Calculated properties

When Ag at the (11-23)[1-100] symmetric tilt grain boundary in hcp Ru (substituting for Ru, 3.63 solute atoms per nm²) is calculated with r²SCAN, the shortest Ag-Ru distance is 2.71 Å, the Bader charge of the Ag solute is -0.06 e and the expansion normal to the boundary, relative to the clean one is 0.07 Å.